Calculated properties

| crystal | case | theory | remark | result |
|---|---|---|---|---|
| the reaction CHOH* → HCO* + H* on Si-terminated NbSi2(10-12) | - | r2SCAN+rVV10//rev-vdW-DF2 | the same calculation in rev-vdW-DF2 missed its lab check; the surface itself rearranges | transition-state energy relative to the adsorbed reactant 0.56 eV |
| amorphous phase of InGaZnO4 (270 K/ps quench) | O atom (bonded to 3 In; 2.77 Å from the defect) at an O vacancy holding two H (charge +2; as one H on metal and a hydroxyl; the missing O was bonded to 2 In and 2 Zn; nearest metals Zn at 1.7 Å, Zn at 1.9 Å, In at 2.9 Å, In at 3.4 Å and Ga at 3.5 Å) | r²SCAN | such values missed their lab check; a learned potential made the glass; includes a lasting rearrangement of the glass | C_Q (e²qQ/h) of ¹⁷O 6.62 MHz; EFG asymmetry parameter η 0.52 |
| SiMe3(NHSiMe3) adsorbed on Si0.5Ge0.5(100)-(2×1), with one H on each dimer atom | associative (non-dissociative) adsorption at 0.82 nm⁻² | r2SCAN+rVV10 | one random arrangement of the alloy | Bader net charge on the adsorbed molecule or its fragments -0.01 e; ΔE_vac on adsorption -0.06 eV |
| gas-phase reaction Ir(C2H4)2Cp → Ir(C2H4)Cp + C2H4 | - | optB88-vdW//PBE0-D3(BJ) | not checked against measurements | molar enthalpy of reaction at 298 K 192.7 kJ/mol |
| amorphous MoO3 with 4.1 OH per nm² (a model of molybdenum's native oxide) | MoCl5 adsorbed on a full inhibitor layer of butanethiol (bound by BuSH + OH* → C4H9S* + H2O; 4.1 per nm²), 1.46 nm² cell | optB88-vdW//r2SCAN+rVV10 | not checked against measurements; one patch of a glass that a learned potential made | adsorption energy for molecular (undissociated) adsorption, negative if favorable -0.97 eV |
| HCl-dosed m-ZrO2(-111), initially clean, at an uptake of 1.5 HCl nm⁻² | 1.33 nm² slab cell | r2SCAN+rVV10 | - | E_VBM − E_vac of the slab -6.99 eV; lowest empty electronic level of the slab, measured from vacuum -2.90 eV |
| the gas-phase dissociative electron attachment e⁻ + CF3CH2OH → CF3⁻ + CH2OH | parent molecule: 2,2,2-trifluoroethanol | ωB97M-V//ωB97X-D3(BJ) | not checked against measurements | thermochemical onset at 0 K 2.28 eV |
| single Pt atom adsorbed on the Cu(100) surface at a biaxial tensile strain of 1.5% | - | transition-state theory on r2SCAN+rVV10 | not checked against measurements | jump rate per path along the easiest diffusion direction at 25 °C 2.2e-06 s⁻¹; jump rate per path along the easiest diffusion direction at 100 °C 0.0095 s⁻¹; jump rate per path along the easiest diffusion direction at 250 °C 130 s⁻¹; jump rate per path along the easiest diffusion direction at 400 °C 26000 s⁻¹ |